Within LAK on r²SCAN geometries, SnO2 (P42/mnm) with a substitutional vanadium concentration of 1.1×10²¹ cm⁻³ (4.17% of the tin positions) (periodic array of neutral dopants, at the undoped r2SCAN lattice, no spin-orbit coupling) (remark: not checked against measurements) is found to have a root-mean-square matrix element for electron scattering by dopants, multiplied by the cell volume, at wavevector transfer 0.65 Å⁻¹ and 1.50 eV from the band edge of 42 eV Å³.
Within r²SCAN, GaAlAs2 (P-4m2) with Si on 12.5% of the Ga sites (1.4×10²¹ cm⁻³) (ordered alloy, periodic array of neutral dopants, at the undoped r2SCAN lattice, no spin-orbit coupling) (remark: not checked against measurements) is found to have a root-mean-square matrix element for electron scattering by dopants, multiplied by the cell volume, at wavevector transfer 1.11 Å⁻¹ and 0.00 eV from the band edge of 72 eV Å³.
In-site-doped InSb (F-43m) with 4.5×10²⁰ Sn atoms per cm³ (3.12% of that sublattice) (periodic array of neutral dopants, at the undoped r2SCAN+rVV10 lattice, no spin-orbit coupling) was studied in LAK on r²SCAN geometries (remark: not checked against measurements), where its root-mean-square matrix element for electron scattering by dopants, multiplied by the cell volume, at wavevector transfer 0.83 Å⁻¹ and 0.74 eV from the band edge equals 180 eV Å³.
zirconium-doped anatase TiO2 (I41/amd), 6.25% Ti-site substitution, 1.8×10²¹ cm⁻³ (periodic array of neutral dopants, at the undoped r2SCAN lattice, no spin-orbit coupling) was studied in LAK on r²SCAN geometries (remark: not checked against measurements), where its root-mean-square matrix element for electron scattering by dopants, multiplied by the cell volume, at wavevector transfer 0.66 Å⁻¹ and 0.12 eV from the band edge equals 35 eV Å³.
In-site-doped InP (F-43m) with 6.1×10²⁰ B atoms per cm³ (3.12% of that sublattice) (periodic array of neutral dopants, at the undoped r2SCAN+rVV10 lattice, no spin-orbit coupling) was studied in HSE06 on r²SCAN geometries (remark: not checked against measurements), where its root-mean-square matrix element for electron scattering by dopants, multiplied by the cell volume, at wavevector transfer 0.93 Å⁻¹ and 0.90 eV from the band edge equals 250 eV Å³.
Br_S-doped cubic ZnS (F-43m) at 3.12% S-site occupancy (8.0×10^20 cm^-3) (periodic array of neutral dopants, at the undoped r2SCAN lattice, no spin-orbit coupling) was studied in LAK on r²SCAN geometries (remark: not checked against measurements), where its root-mean-square matrix element for electron scattering by dopants, multiplied by the cell volume, at wavevector transfer 0.58 Å⁻¹ and 1.17 eV from the band edge equals 30 eV Å³.
Within r²SCAN, H_O-doped cubic SrTiO3 (Pm-3m) at 1.23% O-site occupancy (6.2×10^20 cm^-3) (periodic array of neutral dopants, at the undoped r2SCAN lattice, no spin-orbit coupling) (remark: not checked against measurements) is found to have a root-mean-square matrix element for electron scattering by dopants, multiplied by the cell volume, at wavevector transfer 0.54 Å⁻¹ and 0.04 eV from the band edge of 7 eV Å³.
InAs (F-43m) with Cl on 3.12% of the As sites (5.6×10²⁰ cm⁻³) (periodic array of neutral dopants, at the undoped r2SCAN+rVV10 lattice, site symmetry mm2, no spin-orbit coupling) was studied in LAK on r²SCAN geometries (remark: not checked against measurements; the host is distorted throughout the cell), where its root-mean-square matrix element for electron scattering by dopants, multiplied by the cell volume, at wavevector transfer 0.90 Å⁻¹ and 1.27 eV from the band edge equals 94 eV Å³.
wz-CdSe (P6_3mc) with 2.78% Al substitution on the Cd sublattice, 4.9×10²⁰ cm⁻³ (periodic array of neutral dopants, at the undoped r2SCAN+rVV10 lattice, no spin-orbit coupling) was studied in HSE06 on r²SCAN geometries (remark: not checked against measurements), where its root-mean-square matrix element for electron scattering by dopants, multiplied by the cell volume, at wavevector transfer 0.45 Å⁻¹ and 0.98 eV from the band edge equals 78 eV Å³.
silicon-doped anatase TiO2 (I41/amd), 6.25% Ti-site substitution, 1.8×10²¹ cm⁻³ (periodic array of neutral dopants, at the undoped r2SCAN lattice, no spin-orbit coupling) was studied in HSE06 on r²SCAN geometries (remark: not checked against measurements), where its root-mean-square matrix element for electron scattering by dopants, multiplied by the cell volume, at wavevector transfer 0.66 Å⁻¹ and 0.12 eV from the band edge equals 30 eV Å³.
Within HSE06 on r²SCAN geometries, cubic SiC (3C, F-43m) with 6.25% of the silicon atoms replaced by vanadium (3.0×10²¹ cm⁻³) (periodic array of neutral dopants, at the undoped r2SCAN lattice, site symmetry -42m, no spin-orbit coupling) (remark: not checked against measurements; another form is close in energy, and other methods may prefer it) is found to have a root-mean-square matrix element for electron scattering by dopants, multiplied by the cell volume, at wavevector transfer 1.44 Å⁻¹ and 0.00 eV from the band edge of 4 eV Å³.
bulk ZnO (P63mc) in which bismuth occupies 2.78% of the zinc positions (impurity density 1.2×10²¹ cm⁻³) (periodic array of neutral dopants, at the undoped r2SCAN lattice, no spin-orbit coupling) was studied in r²SCAN (remark: not checked against measurements), where its root-mean-square matrix element for electron scattering by dopants, multiplied by the cell volume, at wavevector transfer 0.60 Å⁻¹ and 1.05 eV from the band edge equals 150 eV Å³.
Within HSE06 on r²SCAN geometries, cubic SrTiO3 (Pm-3m) with Cl at 2.08% of the O positions and a dopant density of 1.0 × 10²¹ /cm³ (periodic array of neutral dopants, at the undoped r2SCAN lattice, no spin-orbit coupling) (remark: not checked against measurements; forms that distort the whole host were lower) is found to have a root-mean-square matrix element for electron scattering by dopants, multiplied by the cell volume, at wavevector transfer 0.80 Å⁻¹ and 0.09 eV from the band edge of 13 eV Å³.
Within HSE06 on r²SCAN geometries, cubic BN (F-43m) with O at 1.56% of the N positions and a dopant density of 1.3 × 10²¹ /cm³ (periodic array of neutral dopants, at the undoped r2SCAN lattice, no spin-orbit coupling) (remark: not checked against measurements) is found to have a root-mean-square matrix element for electron scattering by dopants, multiplied by the cell volume, at wavevector transfer 1.74 Å⁻¹ and 0.00 eV from the band edge of 120 eV Å³.